wurtzite ZnO (0001) slab model (space group P63mc, 10 cation layers, no substrate), 2×2 cell, with 2 × (F⁻ added on the positive face and H⁺ added on the negative face) per 36 Å² cell by r2SCAN+rVV10 (remark: not checked against measurements) → mean cation Bader charge in cation layer 7 (counted from the polarization's positive face) 1.27 e, mean cation Bader charge in cation layer 8 (counted from the polarization's positive face) 1.27 e, mean cation Bader charge in cation layer 9 (counted from the polarization's positive face) 1.27 e, mean cation Bader charge in cation layer 10 (counted from the polarization's positive face) 1.26 e